Calculated properties

crystal, case, theory, remark, result
non-crystalline GeSe2, "reaction Ge-Se + HBr → Ge-Br + H-Se of one molecule with one Ge-Se bond, single 2.39 Å bond picked for low TS energy, attacked Ge 4-fold coordinated by Se, leaving Se 2-fold coordinated by Ge, bond angle at that Se 103°", transition-state theory on r2SCAN+rVV10, not checked against measurements; a learned potential made the glass; may be several orders of magnitude too high; the highest of 3 saddles; a higher saddle may lie on the way; no tunnelling or back reaction, "log10 of the rate constant in s⁻¹ (once the molecule is beside the bond, 25 °C) 4.1"
outward hydrogen transport at the (10-10)-oriented ruthenium surface, "H coverage 14.4 nm⁻² (10 atoms/cell), the most weakly held atom returning from its lowest-energy site at depth ≤2.15 Å to its lowest-energy surface site, the rest remaining adsorbed, no tunneling", r2SCAN+rVV10 + harmonic transition-state theory on rescaled rev-vdW-DF2 geometries and vibrations, not checked against measurements; the saddle leads to a state with another adatom moved, log10 of the rate constant in s⁻¹ (200 °C) 8.4; log10 of the rate constant in s⁻¹ (300 °C) 9.2; log10 of the rate constant in s⁻¹ (400 °C) 9.8
hydrogen ingress at the (100) face of tungsten, "1.2 H/nm², most stable surface site → most stable subsurface site within the top 2.15 Å, no tunneling correction", r2SCAN+rVV10 + harmonic transition-state theory on rescaled rev-vdW-DF2 geometries and vibrations, the same calculation in rev-vdW-DF2 missed its lab check, log10 of the rate constant in s⁻¹ (200 °C) -6.2; log10 of the rate constant in s⁻¹ (300 °C) -2.8; log10 of the rate constant in s⁻¹ (400 °C) -0.4
boron ingress at the (100) face of rhodium, "1.7 B atoms/nm², from the lowest-energy site within 2.15 Å below the surface to the lowest-energy site at a depth of 2.15–4.3 Å", RPBE + harmonic transition-state theory on rescaled rev-vdW-DF2 geometries and vibrations, not checked against measurements, log10 of the rate constant in s⁻¹ (200 °C) -5.7; log10 of the rate constant in s⁻¹ (300 °C) -2.4; log10 of the rate constant in s⁻¹ (400 °C) 0.0